DFT results

MGGAC predicts that rhombohedral In2ScS4 (R-3m) (fixed ScIn2Se4 cell) has a calculated Eg of 0.00 eV.